Relaxed structures from a DFT study of these cases:
- a regular Si-Si bond with added H near the interface of SiO2 on relaxed Si0.5Ge0.5(001)
- a regular Si-Si bond near the interface of SiO2 on relaxed Si0.5Ge0.5(001)

They can include metastable forms and reference structures, such as a clean host or a free molecule. Learned potentials proposed many of the starting structures, and made any amorphous part.

A periodic cell (Ge47H5O72Si89, charge +1), relaxed in r2SCAN:
213
Lattice="11.1006 0 0 0 11.1006 0 0.0499 0.6202 30.3851" pbc="T T T"
H 2.747 8.283 0.003
O 10.393 5.609 0.158
O 10.883 0.298 0.37
O 5.379 9.15 0.381
O 3.56 10.936 0.443
Ge 6.66 1.127 0.504
Ge 1.685 7.306 0.494
Si 0.939 1.393 0.724
H 2.99 2.941 0.656
Si 3.93 4.083 0.688
Si 9.605 4.42 0.935
Si 7.238 6.689 0.902
Si 9.892 10.194 0.852
Si 5.855 8.37 1.738
Si 2.717 0.325 1.793
Ge 5.659 2.929 1.871
Si 2.772 5.711 1.927
Ge 0.143 8.558 1.955
Si 8.22 0.143 2.061
Ge 11.05 2.989 2.079
Si 8.398 5.587 2.475
Ge 4.246 7.126 3.196
Ge 4.141 1.59 3.28
Si 1.558 9.916 3.303
Ge 9.612 1.57 3.433
Si 1.42 4.371 3.373
Si 6.975 9.774 3.365
Si 6.894 4.18 3.528
Ge 9.832 7.223 3.461
Ge 0.045 0.13 4.698
Ge 5.512 0.096 4.683
Si 2.797 2.982 4.717
Si 2.886 8.534 4.673
Ge 0.05 5.695 4.818
Ge 5.515 5.688 4.75
Si 8.37 8.528 4.804
Si 8.321 2.922 4.887
Ge 1.437 1.561 6.104
Ge 1.508 7.137 6.115
Ge 6.995 7.077 6.132
Si 4.156 9.869 6.134
Si 9.742 9.899 6.147
Ge 6.943 1.474 6.16
Si 4.118 4.33 6.15
Si 9.705 4.333 6.185
Ge 0.037 2.962 7.527
Ge 5.556 2.956 7.518
Si 2.788 5.695 7.536
Si 8.336 5.681 7.547
Ge 0.055 8.527 7.52
Ge 5.583 8.523 7.511
Si 2.784 11.233 7.503
Si 8.357 11.22 7.536
Ge 4.137 1.543 8.908
Ge 9.715 1.545 8.911
Si 1.427 4.334 8.915
Si 6.981 4.311 8.919
Ge 4.163 7.105 8.902
Ge 9.71 7.103 8.905
Si 1.447 9.888 8.925
Si 6.99 9.875 8.91
Si 2.793 2.977 10.287
Si 8.36 2.955 10.29
Ge 5.56 5.681 10.292
Ge 11.101 5.668 10.3
Si 2.805 8.508 10.297
Si 8.331 8.517 10.281
Ge 0.032 11.243 10.319
Ge 5.584 11.248 10.298
Ge 1.451 1.591 11.708
Ge 7.005 1.576 11.702
Si 4.144 4.33 11.678
Si 9.697 4.302 11.697
Ge 1.435 7.07 11.673
Ge 6.969 7.105 11.68
Si 4.173 9.875 11.67
Si 9.684 9.87 11.654
Si 8.314 5.667 13.041
Ge 11.07 8.474 13
Si 2.846 11.26 13.04
Ge 0.031 2.999 13.127
Ge 5.597 3.041 13.069
Si 2.767 5.638 13.088
Ge 5.54 8.504 13.089
Si 8.366 11.237 13.067
Si 1.387 9.882 14.274
Ge 4.255 1.577 14.437
Ge 9.708 6.998 14.421
Si 7.023 9.844 14.422
Ge 9.7 1.574 14.484
Si 6.933 4.444 14.519
Ge 4.069 7.083 14.467
Si 1.451 4.316 14.581
Si 2.621 8.518 15.726
Si 8.316 3.033 15.814
Si 8.383 8.461 15.77
Ge 0.075 11.212 15.778
Ge 5.706 11.235 15.821
Si 2.823 2.863 15.91
Ge 0.049 5.738 15.977
Ge 5.502 5.832 15.963
Ge 3.74 10.249 16.869
Si 2.001 0.841 16.98
Si 10.183 9.406 16.962
Si 0.831 7.758 17.093
Si 7.121 1.559 17.161
Ge 9.808 4.161 17.341
Si 4.211 4.265 17.267
Si 6.939 7.318 17.254
H 10.797 3.09 17.819
O 8.347 0.912 18.073
O 7.617 6.203 18.216
O 6.352 8.468 18.282
H 3.925 9.866 18.329
Si 5.488 2.633 18.427
O 3.251 5.076 18.374
O 9.786 9.838 18.507
O 1.816 0.732 18.64
O 1.056 7.665 18.74
O 4.308 1.564 18.832
Si 8.785 5.48 19.062
Si 8.888 10.99 19.205
O 0.843 5.204 19.531
Si 2.866 1.554 19.565
O 2.185 3.002 19.612
Si 2.323 4.583 19.615
O 9.815 6.635 19.579
O 6.197 3.083 19.817
Si 0.312 6.708 19.816
Si 6.517 9.082 19.775
O 7.565 10.306 19.849
O 9.814 0.667 20.303
O 5.071 9.605 20.318
O 8.091 4.805 20.369
O 7.015 7.931 20.823
Si 6.671 4.203 20.865
O 5.506 5.325 20.916
O 3.135 1.034 21.056
O 2.922 4.99 21.05
O 3.861 7.398 21.089
O 0.639 7.176 21.323
Si 4.145 5.88 21.573
Si 4.283 8.89 21.551
Si 10.383 11.403 21.783
O 2.996 9.724 22.027
O 9.867 9.897 22.022
O 0.885 11.393 22.031
Si 2.482 11.252 22.23
O 6.879 3.47 22.281
Si 6.79 7.913 22.43
O 5.39 8.693 22.743
O 9.741 1.293 22.877
Si 0.507 6.926 22.909
O 6.768 6.405 22.994
O 4.143 5.779 23.189
O 7.974 8.611 23.219
O 10.981 5.476 23.251
Si 9.482 9.091 23.353
O 1.932 7.09 23.637
O 10.591 7.967 23.584
O 3.013 0.649 23.678
O 5.151 2.19 23.845
Si 6.52 3.033 23.788
O 7.662 2.035 24.336
Si 9.271 1.973 24.258
O 9.848 3.455 24.285
Si 3.17 6.356 24.35
Si 10.073 5.011 24.503
Si 7.083 5.888 24.498
O 8.683 5.815 24.634
Si 4.009 1.43 24.692
O 6.455 4.4 24.679
O 9.431 9.99 24.662
O 2.703 5.129 25.276
O 3.929 7.435 25.279
O 3.154 2.56 25.451
O 9.819 1.222 25.586
O 6.497 6.959 25.574
O 4.653 11.56 25.833
O 10.841 5.252 25.903
Si 10.087 10.761 25.874
O 0.581 10.454 25.983
Si 3.153 3.941 26.258
Si 5.18 7.604 26.285
O 5.273 9.166 26.708
O 4.571 4.255 26.975
Si 4.474 10.531 27.074
O 9.418 10.24 27.261
O 2.885 10.255 27.268
Si 1.397 10.841 27.331
O 1.297 1.34 27.456
O 2.115 3.813 27.466
Si 10.569 5.036 27.466
O 4.963 6.773 27.662
O 10.729 3.471 27.903
O 9.069 5.539 27.875
Si 1.088 2.78 28.126
Si 5.094 5.237 28.142
O 0.561 5.946 28.259
O 6.627 4.786 28.414
O 4.988 11.124 28.517
Si 10.151 9.675 28.582
O 0.599 10.195 28.594
O 10.247 8.071 28.683
Si 7.967 5.394 29.037
Si 0.172 7.023 29.398
O 4.28 5.135 29.527
H 7.459 2.26 29.667
O 1.425 2.66 29.689
O 7.495 6.839 29.745
O 9.307 10.193 29.861
Si 5.056 11.236 30.146
O 8.575 4.449 30.217

A periodic cell (Ge47H5O72Si89, charge +1), relaxed in r2SCAN:
213
Lattice="11.1006 0 0 0 11.1006 0 0.0499 0.6202 30.3851" pbc="T T T"
O 10.411 5.544 0.098
O 10.928 0.402 0.3
Ge 1.647 7.344 0.43
O 3.461 11.101 0.374
Ge 6.62 1.17 0.508
O 5.164 9.267 0.594
Si 4.631 4.764 0.665
Si 6.674 6.088 0.682
Si 0.931 1.513 0.79
Si 9.922 10.299 0.783
Si 9.535 4.426 0.881
H 6.646 7.648 1.04
Si 2.679 0.375 1.806
Si 2.808 5.761 1.834
Ge 5.624 2.95 1.908
Ge 0.106 8.6 1.901
Si 8.235 0.207 2.026
Si 5.657 8.564 1.969
Ge 10.972 3.058 2.122
Si 8.227 5.628 2.328
Ge 4.103 1.627 3.285
Si 1.445 4.411 3.311
Ge 4.187 7.129 3.262
Ge 9.729 7.219 3.329
Si 1.535 9.917 3.283
Si 7.011 9.878 3.397
Ge 9.596 1.592 3.466
Si 6.932 4.174 3.552
Ge 0.042 0.14 4.694
Ge 5.506 0.166 4.698
Si 2.776 3.025 4.714
Ge 0.022 5.754 4.715
Si 2.844 8.56 4.705
Ge 5.526 5.681 4.764
Si 8.374 8.542 4.783
Si 8.326 2.937 4.934
Ge 1.427 1.586 6.097
Ge 1.453 7.15 6.103
Ge 6.991 7.105 6.122
Si 4.157 9.901 6.127
Si 9.737 9.907 6.141
Ge 6.936 1.507 6.196
Si 4.106 4.352 6.156
Si 9.733 4.374 6.158
Si 2.783 0.162 7.499
Ge 0.036 2.992 7.52
Ge 5.54 2.985 7.537
Si 2.76 5.718 7.522
Si 8.347 5.708 7.528
Ge 0.04 8.546 7.529
Ge 5.579 8.546 7.505
Si 8.351 11.227 7.537
Ge 4.132 1.561 8.919
Ge 9.712 1.564 8.9
Si 1.426 4.35 8.917
Si 6.988 4.339 8.91
Ge 4.15 7.124 8.886
Ge 9.702 7.121 8.912
Si 1.446 9.908 8.919
Si 6.987 9.887 8.915
Si 2.79 2.994 10.293
Si 8.359 2.972 10.283
Ge 5.558 5.706 10.278
Ge 11.1 5.683 10.3
Si 2.804 8.527 10.292
Si 8.325 8.529 10.288
Ge 0.032 11.264 10.312
Ge 5.583 11.262 10.301
Ge 1.45 1.604 11.71
Ge 7.008 1.591 11.702
Si 4.151 4.348 11.674
Si 9.698 4.314 11.694
Ge 1.439 7.084 11.672
Ge 6.964 7.118 11.682
Si 4.175 9.886 11.67
Si 9.686 9.885 11.65
Si 8.313 5.677 13.037
Ge 11.072 8.488 12.998
Si 2.848 11.271 13.038
Ge 0.032 3.01 13.126
Ge 5.602 3.056 13.069
Si 2.775 5.652 13.088
Ge 5.54 8.515 13.093
Si 8.371 11.248 13.067
Si 1.394 9.891 14.275
Ge 4.26 1.586 14.434
Ge 9.71 7.005 14.415
Si 7.028 9.85 14.424
Ge 9.706 1.582 14.485
Si 6.942 4.455 14.521
Ge 4.079 7.091 14.475
Si 1.457 4.324 14.576
Si 2.628 8.525 15.727
Si 8.325 3.042 15.813
Si 8.386 8.461 15.772
Ge 0.083 11.219 15.78
Ge 5.715 11.245 15.82
Si 2.827 2.868 15.906
Ge 0.053 5.744 15.971
Ge 5.517 5.84 15.973
Ge 3.751 10.254 16.871
Si 2.01 0.846 16.983
Si 10.191 9.405 16.953
Si 0.839 7.759 17.089
Si 7.139 1.563 17.16
Ge 9.822 4.162 17.34
Si 4.226 4.26 17.258
Si 6.959 7.317 17.278
H 10.817 3.089 17.804
O 8.378 0.919 18.059
O 7.638 6.198 18.237
O 6.385 8.465 18.314
H 3.943 9.867 18.33
Si 5.5 2.627 18.421
O 3.278 5.072 18.374
O 9.791 9.826 18.499
O 1.827 0.736 18.642
O 1.062 7.66 18.735
O 4.326 1.552 18.829
Si 8.805 5.464 19.08
Si 8.914 10.997 19.192
O 0.874 5.194 19.526
Si 2.887 1.546 19.569
O 2.219 2.999 19.626
Si 2.355 4.579 19.617
O 9.837 6.612 19.605
O 6.188 3.097 19.812
Si 0.338 6.695 19.816
Si 6.555 9.1 19.799
O 7.585 10.339 19.848
O 9.859 0.66 20.281
O 5.107 9.616 20.341
O 8.115 4.772 20.383
Si 6.675 4.204 20.867
O 5.552 5.367 20.899
O 7.079 7.976 20.863
O 2.963 4.993 21.047
O 3.152 1.019 21.058
O 3.889 7.408 21.086
O 0.692 7.156 21.318
Si 4.184 5.892 21.562
Si 4.314 8.891 21.564
Si 10.406 11.378 21.765
O 3.011 9.709 22.027
O 9.911 9.858 21.978
O 0.903 11.392 22.051
Si 2.503 11.238 22.234
O 6.805 3.464 22.287
Si 6.841 7.95 22.468
O 9.715 1.245 22.848
O 5.414 8.691 22.765
Si 0.544 6.893 22.9
O 6.852 6.433 23.013
O 11.02 5.441 23.234
O 4.201 5.783 23.178
O 8.001 8.683 23.278
Si 9.542 9.092 23.34
O 1.962 7.053 23.646
O 10.607 7.924 23.556
O 3.058 0.611 23.68
Si 6.497 3.044 23.811
O 5.091 2.274 23.964
O 9.709 3.47 24.13
Si 9.213 1.96 24.197
O 7.604 1.97 24.286
Si 3.202 6.302 24.343
Si 10.089 4.973 24.468
Si 7.161 5.91 24.517
O 9.626 10.027 24.62
Si 3.99 1.391 24.747
O 6.551 4.415 24.694
O 8.763 5.869 24.678
O 2.731 5.026 25.202
O 3.944 7.352 25.318
O 3.04 2.432 25.532
O 9.786 1.286 25.557
O 6.539 6.972 25.584
O 10.908 5.041 25.858
Si 10.152 10.847 25.861
O 4.665 11.506 25.866
O 0.656 10.681 26.037
Si 3.131 3.869 26.238
Si 5.2 7.54 26.315
O 5.248 9.096 26.779
O 4.586 4.131 26.893
Si 4.483 10.487 27.122
O 9.454 10.259 27.206
O 2.896 10.244 27.339
Si 10.62 4.988 27.433
Si 1.437 10.897 27.439
O 2.143 3.871 27.496
O 5.016 6.636 27.653
O 1.424 1.365 27.774
O 9.097 5.463 27.756
O 10.808 3.481 28.034
Si 5.159 5.074 28.062
O 6.691 4.575 28.244
O 0.538 6.034 28.153
Si 1.191 2.861 28.293
Si 10.124 9.694 28.559
O 0.592 10.14 28.6
O 5.012 11.074 28.569
O 10.149 8.091 28.717
Si 7.988 5.259 28.897
Si 0.12 7.037 29.352
O 4.394 4.926 29.492
H 7.378 2.28 29.641
O 7.444 6.656 29.586
O 9.301 10.318 29.803
O 1.558 2.907 29.862
O 8.613 4.363 30.115
Si 4.982 11.307 30.186
H 2.744 8.947 30.298

A periodic cell (Ge47H5O72Si89, charge +1), relaxed in r2SCAN:
213
Lattice="11.1006 0 0 0 11.1006 0 0.0499 0.6202 30.3851" pbc="T T T"
O 10.511 5.509 0.101
H 2.754 8.351 0.056
O 10.948 0.385 0.311
O 5.36 9.171 0.391
O 3.548 10.969 0.445
Ge 6.668 1.119 0.521
Ge 1.641 7.404 0.486
Si 5.009 4.618 0.586
Si 6.698 6.341 0.691
Si 0.967 1.483 0.787
Si 9.926 10.298 0.8
Si 9.546 4.446 0.862
H 3.538 4.974 1.171
Si 5.838 8.301 1.694
Si 2.705 0.327 1.809
Ge 5.686 2.842 1.981
Ge 0.079 8.612 1.957
Si 8.238 0.149 2.059
Ge 10.946 3.018 2.1
Si 2.591 5.926 2.097
Si 8.232 5.649 2.294
Ge 4.088 1.582 3.31
Ge 4.252 7.198 3.257
Si 6.964 9.737 3.302
Si 1.534 9.92 3.313
Si 1.353 4.353 3.388
Ge 9.719 7.192 3.362
Ge 9.585 1.567 3.475
Si 6.96 4.187 3.548
Ge 0.033 0.134 4.714
Si 2.772 2.999 4.737
Si 2.849 8.551 4.716
Ge 5.52 11.183 4.654
Ge 5.514 5.669 4.75
Ge 11.083 5.744 4.778
Si 8.351 8.53 4.777
Si 8.324 2.927 4.938
Ge 1.42 1.567 6.12
Ge 1.458 7.14 6.114
Ge 6.984 7.083 6.123
Si 4.157 9.888 6.138
Si 9.72 9.889 6.14
Ge 6.922 1.466 6.161
Si 4.107 4.339 6.157
Si 9.71 4.347 6.198
Ge 0.033 2.976 7.543
Ge 5.538 2.952 7.52
Si 2.763 5.704 7.528
Si 8.327 5.693 7.547
Ge 0.029 8.532 7.529
Ge 5.576 8.526 7.509
Si 2.784 11.246 7.51
Si 8.343 11.216 7.532
Ge 9.701 1.546 8.906
Ge 4.129 1.55 8.922
Si 1.426 4.34 8.925
Si 6.971 4.312 8.912
Ge 4.147 7.111 8.893
Ge 9.694 7.109 8.915
Si 1.438 9.892 8.922
Si 6.982 9.875 8.914
Si 2.789 2.983 10.298
Si 8.351 2.958 10.287
Ge 5.55 5.687 10.282
Ge 11.095 5.674 10.303
Si 2.798 8.514 10.295
Si 8.32 8.52 10.29
Ge 0.026 11.25 10.316
Ge 5.58 11.25 10.302
Ge 1.445 1.594 11.71
Ge 7.002 1.579 11.705
Si 4.144 4.337 11.681
Si 9.691 4.304 11.695
Ge 1.432 7.074 11.676
Ge 6.958 7.106 11.68
Si 4.169 9.876 11.67
Si 9.68 9.873 11.654
Si 8.31 5.67 13.037
Ge 11.067 8.479 13.001
Si 2.844 11.263 13.038
Ge 0.027 3.002 13.125
Ge 5.598 3.046 13.071
Si 2.768 5.643 13.09
Ge 5.537 8.506 13.091
Si 8.366 11.239 13.069
Si 1.389 9.884 14.274
Ge 4.255 1.577 14.435
Ge 9.705 7 14.418
Si 7.023 9.842 14.424
Ge 9.701 1.575 14.483
Si 6.937 4.449 14.519
Ge 4.073 7.086 14.472
Si 1.45 4.317 14.576
Si 2.624 8.521 15.725
Si 8.321 3.037 15.809
Si 8.384 8.46 15.774
Ge 0.078 11.214 15.777
Ge 5.71 11.238 15.822
Si 2.822 2.863 15.903
Ge 0.049 5.739 15.97
Ge 5.512 5.838 15.968
Ge 3.745 10.249 16.87
Si 2.005 0.842 16.979
Si 10.188 9.406 16.959
Si 0.835 7.757 17.086
Si 7.135 1.562 17.158
Ge 9.818 4.157 17.334
Si 4.221 4.259 17.251
Si 6.952 7.316 17.273
H 10.81 3.085 17.804
O 8.373 0.923 18.062
O 7.63 6.195 18.229
O 6.379 8.465 18.309
H 3.932 9.862 18.33
Si 5.495 2.63 18.415
O 3.273 5.072 18.366
O 9.796 9.839 18.505
O 1.822 0.735 18.638
O 1.064 7.657 18.731
O 4.322 1.551 18.818
Si 8.801 5.464 19.067
Si 8.91 11.004 19.198
O 0.869 5.19 19.521
Si 2.884 1.545 19.56
O 2.216 2.998 19.62
Si 2.351 4.578 19.611
O 9.833 6.614 19.588
O 6.175 3.103 19.809
Si 0.333 6.692 19.807
Si 6.55 9.1 19.793
O 7.581 10.338 19.846
O 9.841 0.677 20.294
O 5.102 9.618 20.335
O 8.113 4.775 20.37
Si 6.673 4.21 20.858
O 5.551 5.375 20.9
O 7.072 7.975 20.856
O 3.157 1.018 21.047
O 2.962 4.992 21.04
O 3.878 7.411 21.074
O 0.681 7.151 21.31
Si 4.178 5.897 21.554
Si 4.306 8.893 21.555
Si 10.401 11.401 21.774
O 3.005 9.713 22.022
O 9.903 9.882 21.989
O 0.902 11.404 22.037
Si 2.499 11.243 22.223
O 6.822 3.472 22.276
Si 6.834 7.954 22.462
O 5.404 8.687 22.756
O 9.737 1.273 22.872
Si 0.522 6.887 22.89
O 6.86 6.44 23.014
O 10.985 5.44 23.222
O 4.193 5.794 23.17
O 7.987 8.7 23.269
Si 9.529 9.099 23.339
O 10.588 7.924 23.542
O 1.937 7.037 23.642
O 3.051 0.625 23.667
Si 6.502 3.054 23.797
O 5.096 2.28 23.931
Si 9.221 1.969 24.228
O 9.739 3.472 24.223
O 7.611 1.989 24.285
Si 3.198 6.322 24.335
Si 10.093 4.995 24.494
Si 7.154 5.919 24.521
O 9.612 10.015 24.631
Si 3.995 1.405 24.721
O 6.541 4.424 24.681
O 8.753 5.872 24.707
O 2.771 5.056 25.232
O 3.931 7.411 25.275
O 3.056 2.452 25.514
O 9.762 1.267 25.586
O 6.516 6.979 25.583
O 4.676 11.519 25.831
O 10.952 5.134 25.856
Si 10.143 10.83 25.873
O 0.65 10.675 26.032
Si 3.182 3.877 26.238
Si 5.173 7.571 26.293
O 5.241 9.118 26.775
O 4.662 4.111 26.858
Si 4.489 10.523 27.103
O 9.462 10.23 27.22
O 2.901 10.29 27.328
Si 10.7 5.087 27.438
Si 1.435 10.925 27.426
O 2.227 3.876 27.524
O 4.942 6.646 27.615
O 1.388 1.399 27.733
O 9.21 5.626 27.791
O 10.864 3.574 28.032
Si 5.243 5.099 27.98
O 6.813 4.751 28.1
O 0.656 6.104 28.154
Si 1.22 2.892 28.287
O 5.02 11.145 28.528
Si 10.148 9.7 28.58
O 0.61 10.168 28.604
O 10.199 8.103 28.768
Si 8.042 5.439 28.877
Si 0.186 7.056 29.377
O 4.597 4.843 29.461
O 7.48 6.823 29.573
H 7.422 2.333 29.696
O 9.314 10.323 29.815
O 1.586 2.883 29.857
O 8.589 4.472 30.08
Si 5.052 11.255 30.16

A periodic cell (Ge47H5O72Si89, charge -1), relaxed in r2SCAN:
213
Lattice="11.1006 0 0 0 11.1006 0 0.0499 0.6202 30.3851" pbc="T T T"
O 10.464 5.524 0.13
H 2.635 8.429 0.096
O 10.935 0.369 0.349
Si 4.544 5.185 0.434
O 5.396 9.178 0.417
O 3.53 10.931 0.469
Ge 6.594 1.206 0.562
Ge 1.645 7.372 0.569
Si 0.965 1.464 0.813
Si 6.663 6.299 0.766
Si 9.89 10.3 0.846
Si 9.538 4.437 0.908
Si 5.88 8.304 1.721
Si 2.715 0.327 1.84
Ge 5.485 3.079 1.768
Si 2.798 5.757 1.926
Ge 0.045 8.596 1.971
Si 8.189 0.192 2.059
Ge 10.983 3.032 2.121
Si 8.215 5.621 2.34
Ge 4.22 7.203 3.226
Ge 4.156 1.637 3.258
Si 1.437 4.386 3.348
Si 6.962 9.76 3.325
Si 1.508 9.917 3.317
Ge 9.707 7.173 3.38
Ge 9.573 1.587 3.466
Si 6.871 4.143 3.494
Ge 5.507 0.102 4.647
Ge 0.016 0.144 4.709
Si 2.787 2.984 4.71
Ge 0.015 5.724 4.747
Ge 5.5 5.683 4.713
Si 2.849 8.556 4.704
Si 8.347 8.528 4.784
Si 8.283 2.949 4.906
Ge 1.422 1.573 6.103
Si 4.108 4.345 6.134
Ge 1.461 7.136 6.099
Ge 6.964 7.078 6.11
Si 4.146 9.9 6.127
Si 9.715 9.89 6.139
Ge 6.922 1.469 6.152
Si 9.702 4.353 6.16
Ge 0.022 2.98 7.516
Ge 5.538 2.961 7.505
Si 2.761 5.699 7.518
Si 8.324 5.694 7.526
Ge 0.034 8.529 7.516
Ge 5.564 8.529 7.495
Si 8.333 11.216 7.529
Si 2.776 11.251 7.504
Ge 9.7 1.55 8.893
Ge 4.125 1.56 8.909
Si 1.415 4.338 8.912
Si 6.972 4.314 8.901
Ge 4.142 7.111 8.883
Ge 9.688 7.111 8.9
Si 1.436 9.891 8.915
Si 6.97 9.872 8.907
Si 2.782 2.985 10.289
Si 8.349 2.959 10.28
Ge 5.548 5.687 10.272
Ge 11.086 5.674 10.292
Si 2.795 8.512 10.291
Si 8.313 8.519 10.282
Ge 0.019 11.249 10.306
Ge 5.569 11.252 10.292
Si 9.675 9.873 11.647
Ge 1.442 1.59 11.702
Ge 6.997 1.576 11.695
Si 4.139 4.338 11.672
Si 9.687 4.304 11.69
Ge 1.426 7.071 11.668
Ge 6.954 7.103 11.675
Si 4.165 9.877 11.666
Si 8.305 5.667 13.037
Ge 11.062 8.478 12.994
Si 2.837 11.258 13.038
Ge 0.024 3 13.119
Ge 5.591 3.043 13.063
Si 2.762 5.642 13.086
Ge 5.533 8.504 13.088
Si 8.358 11.236 13.065
Si 1.382 9.878 14.275
Ge 4.251 1.576 14.432
Ge 9.701 7.001 14.415
Si 7.019 9.838 14.425
Ge 9.697 1.571 14.477
Si 6.929 4.442 14.517
Ge 4.066 7.085 14.47
Si 1.445 4.314 14.574
Si 2.615 8.514 15.732
Si 8.312 3.027 15.808
Si 8.381 8.457 15.778
Ge 0.072 11.211 15.78
Ge 5.706 11.234 15.824
Si 2.816 2.86 15.906
Ge 0.044 5.738 15.97
Ge 5.504 5.834 15.967
Ge 3.738 10.246 16.872
Si 1.999 0.838 16.983
Si 10.184 9.404 16.966
Si 0.826 7.75 17.098
Si 7.13 1.554 17.163
Ge 9.806 4.155 17.33
Si 4.214 4.255 17.254
Si 6.947 7.31 17.27
H 10.797 3.086 17.814
O 8.361 0.924 18.09
O 7.619 6.194 18.241
O 6.375 8.462 18.31
H 3.922 9.863 18.334
Si 5.489 2.625 18.414
O 3.265 5.06 18.38
O 9.795 9.84 18.516
O 1.817 0.728 18.647
O 1.05 7.646 18.748
O 4.316 1.547 18.823
Si 8.789 5.452 19.069
Si 8.907 10.999 19.214
O 0.859 5.177 19.534
Si 2.881 1.534 19.567
O 2.21 2.986 19.641
Si 2.343 4.567 19.622
O 9.821 6.599 19.601
O 6.17 3.086 19.814
Si 0.321 6.677 19.822
Si 6.548 9.086 19.796
O 7.583 10.321 19.863
O 9.836 0.668 20.316
O 5.102 9.605 20.34
O 8.1 4.761 20.374
Si 6.663 4.193 20.866
O 5.536 5.354 20.898
O 7.064 7.95 20.85
O 3.162 1.002 21.052
O 2.949 4.986 21.051
O 3.877 7.397 21.079
O 0.66 7.13 21.329
Si 4.171 5.883 21.566
Si 4.308 8.878 21.562
Si 10.407 11.397 21.797
O 3.006 9.698 22.023
O 9.911 9.881 22.018
O 0.911 11.397 22.042
Si 2.509 11.232 22.235
O 6.807 3.454 22.282
Si 6.835 7.925 22.458
O 5.411 8.671 22.754
O 9.756 1.278 22.892
Si 0.52 6.873 22.915
O 6.859 6.411 23.002
O 4.194 5.777 23.177
O 10.978 5.434 23.259
O 7.998 8.667 23.251
Si 9.53 9.09 23.364
O 1.947 7.014 23.639
O 10.606 7.93 23.567
O 3.066 0.602 23.674
Si 6.499 3.04 23.811
O 5.104 2.249 23.944
O 7.62 1.983 24.286
Si 9.231 1.963 24.257
O 9.749 3.465 24.261
Si 3.203 6.302 24.354
Si 10.089 4.992 24.541
Si 7.143 5.912 24.527
O 6.534 4.415 24.682
O 8.742 5.865 24.704
O 9.565 10.004 24.656
Si 4 1.382 24.75
O 2.778 5.034 25.239
O 3.931 7.406 25.268
O 3.046 2.439 25.502
O 6.51 6.998 25.55
O 9.756 1.245 25.605
O 10.924 5.152 25.905
Si 10.122 10.803 25.906
O 4.675 11.497 25.855
O 0.628 10.632 26.033
Si 3.179 3.853 26.261
Si 5.167 7.546 26.309
O 5.222 9.094 26.792
O 4.656 4.056 26.873
Si 4.478 10.502 27.143
O 9.442 10.215 27.248
O 2.881 10.279 27.313
Si 1.416 10.911 27.429
O 2.191 3.857 27.512
Si 10.657 5.082 27.497
O 4.949 6.578 27.574
O 1.36 1.394 27.681
O 9.156 5.59 27.826
O 10.836 3.551 28.039
Si 5.201 5.038 28.044
O 6.778 4.702 28.159
O 0.621 6.084 28.207
Si 1.193 2.87 28.291
Si 10.136 9.694 28.62
O 0.592 10.184 28.613
O 4.996 11.124 28.556
O 10.204 8.099 28.774
Si 8.001 5.397 28.946
Si 0.187 7.064 29.436
O 4.493 4.799 29.467
O 7.458 6.78 29.634
H 7.402 2.253 29.692
O 1.57 2.828 29.849
O 9.302 10.325 29.84
O 8.602 4.431 30.121
H 4.158 7.067 30.056
Si 5.058 11.259 30.206
